1. CO on the (110) surface of molybdenum precovered with 11.4 oxygen atoms per nm², A = 1.75 nm²: r2SCAN+rVV10//rev-vdW-DF2 (remark: the same calculation in rev-vdW-DF2 missed its lab check on clean surfaces; the layer rearranges into a higher form than its reference, and a lower one may exist; the layer has a lower arrangement that the search missed; the clean surface's cell may differ in width) ΔE_ads relative to the clean surface (positive = weaker adsorption) 0.67 eV
2. wurtzite InN, oxygen on the nitrogen site (ON), q = +1, without phonon-carrier scattering, orientational average: HSE06 (partly with r2SCAN force constants) + T-matrix and Boltzmann transport (remark: the same calculation in r2SCAN missed its lab check on dopants that give free carriers; the defect's scattering is probably a little low) kL (300 K, defect conc. 1e17 cm⁻³) 132 W m-1 K-1, phonon thermal conductivity at 300 K and a defect density of 1 × 10¹⁸ cm⁻³ 132 W m-1 K-1, phonon thermal conductivity at 300 K and a defect density of 1 × 10¹⁹ cm⁻³ 128 W m-1 K-1, lattice contribution to the thermal conductivity at 300 K with 1 × 10²⁰ defects per cm³ 106 W m-1 K-1, kL (300 K, defect conc. 1e21 cm⁻³) 58.0 W m-1 K-1
3. the reaction cyclo[CCCH2CH2CHCHCH2CH]* + O* → cyclo[CCCH2CH2CCHCH2CH]* + OH* on Rh(211): harmonic transition-state theory on optB88-vdW//rev-vdW-DF2 (remark: the same calculation in rev-vdW-DF2 missed its lab check on barriers) log10 of the forward rate constant in s⁻¹ at 200 °C, per site at unit coverages -2.9, log10 of the forward rate constant in s⁻¹ at 300 °C, per site at unit coverages -0.1, log10 of the forward rate constant in s⁻¹ at 400 °C, per site at unit coverages 1.9, log10(k_rev/s⁻¹) at 300 °C, per site at unit coverages 1.3
4. SiO2 on (110)-oriented Si0.75Ge0.25 strained to match the silicon lattice, Si atom (bonded to 3 Si at 2.34 to 2.38 Å; 2.3 Å from the defect's centre; 2.5 Å into the Si0.75Ge0.25 from the interface) at a Si vacancy (charge -1; spin moment 1 μB; 4.5 Å into the Si0.75Ge0.25 from the interface) in a stack: PBEsol ΔSCF on HSE06 geometries (remark: atoms' shifts narrowly missed their lab check; one small model of the interface; the mean of any spin-split line; the frozen core made Si's shifts 12% too large in test molecules) Si 2p XPS peak shift towards higher binding energy from the mean peak position inside defect-free Si0.75Ge0.25 -1.05 eV
5. zinc-blende Ge0.5Si0.5, palladium on the silicon site (PdSi), modeled as ordered, uncharged defect: r2SCAN + T-matrix and Boltzmann transport (remark: this method missed its lab check; may not be converged in the phonon mesh; rough, as its electronic state depends on the k-points; the real, disordered material conducts heat much less well; rough, as an atom is too loosely held to be harmonic) kL (300 K, defect conc. 1e17 cm⁻³) 122 W m-1 K-1, phonon thermal conductivity at 300 K and a defect density of 1 × 10¹⁸ cm⁻³ 105 W m-1 K-1, phonon thermal conductivity at 300 K and a defect density of 1 × 10¹⁹ cm⁻³ 61.2 W m-1 K-1, lattice contribution to the thermal conductivity at 300 K with 1 × 10²⁰ defects per cm³ 18.3 W m-1 K-1, kL (300 K, defect conc. 1e21 cm⁻³) 3.29 W m-1 K-1
6. O vacancy in amorphous In–Ga–O with a cation ratio In:Ga of 1:1, realization no. 1 of the 180-atom cell, electron chemical potential at the CBM, atomic reference ½O2: HSE06 (relaxed in HSE06) (remark: a learned potential made the glass; not checked against measurements; corrected for the glass's own relaxation) E_f at the most stable site (q = +2) 1.76 eV
7. β-Si3N4 (0001) facet functionalized with NH2 at 6.0/nm² and NH at 6.0/nm², Ir atom (in C10H14IrO4; bonded to 4 O, and to 2 N of the surface) of the adsorbed product of the step N-H* + Ir(acac)3 → N-Ir(acac)2* + Hacac, adsorption density 0.67 nm⁻²: r2SCAN on r2SCAN+rVV10 geometries (remark: the product may have lower forms) ground-state Bader charge of Ir 1.40 e, final-state partial charge on Ir from Bader analysis, including the charge of the core hole 1.36 e, core-hole-induced increase in the adsorbate's Bader electron count (overestimates CT) 0.40
8. 4H-SiC, vacancy–nitrogen complex (VC–NC), charge-state-specific ground-state geometry: DD-r2SCAN (remark: not checked against measurements) defect relaxation volume in charge state -1 at EF = E_VBM -1.4 Å3, relaxation volume at charge -1, Fermi level at the bottom of the conduction band -1.9 Å3, formation energy shift per percent of tensile biaxial (001) strain, q = -1, at EF = EV 264 meV/%, strain sensitivity of the defect formation energy under [100] uniaxial tensile stress, signed minimum over orientations (q = -1, Fermi level at VBM) -65 meV/%, strain coefficient of the formation energy (tension positive) for uniaxial loading along [100] with free lateral relaxation, most positive over orientations, charge -1, Fermi level at EV 190 meV/%